C on Si's site near the interface of SiO2 on the polar faces of 4H-SiC, 3.8 Å into the 4H-SiC from interface 2, the C face, (000-1), of 4H-SiC against SiO2, at a site bonded to 4 C by DFT (r2SCAN) (remark: one site in one model; shallow levels aren't counted) -> stable charge across the gap of 4H-SiC 0.00 e
loss of one H atom from adsorbed CH2N to the W(110) surface, leaving HCN* and H* by r2SCAN+rVV10//rev-vdW-DF2 (remark: the same calculation in rev-vdW-DF2 missed its lab check) -> activation barrier from the adsorbed reactant 0.27 eV
amorphous indium-zinc oxide (1:3 In:Zn), O atom (bonded to 1 In and 3 Zn at 2.00 to 2.12 Å), pristine, quenched model 4 by DFT (r2SCAN) (remark: such values missed their lab check; a learned potential made the glass; the sign means little, as η is near 1) -> quadrupole coupling C_Q of ¹⁷O 1.36 MHz, field-gradient asymmetry η 0.91
alpha-quartz SiO2, Ir interstitial (Ir_i), minimum-energy configuration at every charge state by hybrid DFT (HSE06) (remark: the supercell may bias an open shell's anisotropy; not checked against measurements) -> change in formation energy at a hydrostatic volume change of -1.5% (charge +1, Fermi level at the valence band top) 64 meV, change in formation energy at a hydrostatic volume change of +1.5% (charge +1, Fermi level at the valence band top) -56 meV, change in formation energy at -2% biaxial strain in the (001) plane (charge +1, Fermi level at the valence band top) 178 meV, change in formation energy at +2% biaxial strain in the (001) plane (charge +1, Fermi level at the valence band top) -131 meV, change in formation energy at -1% strain under uniaxial stress along [100] in the most favourable orientation (charge +1, Fermi level at the valence band top) 24 meV, change in formation energy at +1% strain under uniaxial stress along [100] in the most favourable orientation (charge +1, Fermi level at the valence band top) -32 meV
gaseous Rh(OMe)2, name: dimethoxorhodium by ωB97M-V//ωB97X-D3(BJ) -> Rh 4d share of the extra electron's orbital in the rearranged anion 76 %, Rh 5s share of the extra electron's orbital in the rearranged anion 19 %, root-mean-square radius of the extra electron's orbital in the rearranged anion 1.3 Å
anatase TiO2 with 2 Nd for Ti and 1 O vacancy in 8 formula units, lowest arrangement found, stress-free by DFT (LDA) (remark: the same calculation in r2SCAN+rVV10 missed its lab check; the rutile cell is partly reconstructed; the anatase cell is probably only metastable; the anatase cell is partly reconstructed; these methods wrongly put other TiO2 phases below rutile) -> energy relative to the rutile phase -117.8 meV per formula unit
gaseous GeCl3(NMe2), name: trichloro(dimethylamino)germane by ωB97M-V//ωB97X-D3(BJ) -> N 2p share of the orbital emptied by vertical ionization 68 %, H 1s share of the orbital emptied by vertical ionization 17 %, Cl 3p share of the orbital emptied by vertical ionization 6 %, C 2p share of the orbital emptied by vertical ionization 4 %, root-mean-square radius of the orbital emptied by vertical ionization 1.6 Å
amorphous InGaZnO4 of low density (5.24 g/cm³), O atom (bonded to 2 In and 1 Zn; 3.59 Å from the defect) at interstitial H (charge -1; as a hydroxyl; nearest metals In at 2.4 Å, In at 2.5 Å, Zn at 2.6 Å, Zn at 2.8 Å and Ga at 3.1 Å) by LAK on r2SCAN geometries (remark: such values missed their lab check; a learned potential made the glass; metals trap two of the electrons, and in HSE06 such forms are almost never as stable as charge +1; includes a lasting rearrangement of the glass) -> quadrupole coupling C_Q of ¹⁷O 5.65 MHz
exchange reaction NbI5(g) + AlH(CH3)2(g) → NbHI4(g) + Al(CH3)2I(g) by transition-state theory with Eckart tunneling on ωB97M-V//ωB97X-D3(BJ) (remark: not checked against measurements; in ωB97M-V at 300 °C it's limited by collisions, so only an upper bound; overstated, as the saddle lies below the reactants) -> log10 of the rate constant in cm³ molecule⁻¹ s⁻¹ (100 °C, high-pressure limit) -9.5, log10 of the rate constant in cm³ molecule⁻¹ s⁻¹ (200 °C, high-pressure limit) -9.5, log10 of the rate constant in cm³ molecule⁻¹ s⁻¹ (300 °C, high-pressure limit) -9.4, log10 of the rate constant in cm³ molecule⁻¹ s⁻¹ (400 °C, high-pressure limit) -9.4
amorphous MoO3 slab with a surface OH density of 4.1 per nm², modeling the native oxide on molybdenum, reaction MoCl5 → MoCl4* + Cl*, lateral cell area: 1.46 nm² by optB88-vdW//r2SCAN+rVV10 (remark: not checked against measurements; one patch of a glass that a learned potential made) -> reaction energy (from the separated reactants to the adsorbed products, with the surface annealed) -1.28 eV
gas-phase dissociation SiF3(OMe)⁺ → SiF3⁺ + OCH3 by ωB97M-V//ωB97X-D3(BJ) (remark: not checked against measurements) -> dissociation energy at 0 K 3.25 eV
gas-phase reaction Ca(Me-amd)2 → Ca(Me-amd) + Me-amd, Me-amd: N,N'-dimethylacetamidinato by r2SCAN-D4//PBE0-D3(BJ) (remark: not checked against measurements) -> bond dissociation enthalpy at 298 K 399.9 kJ/mol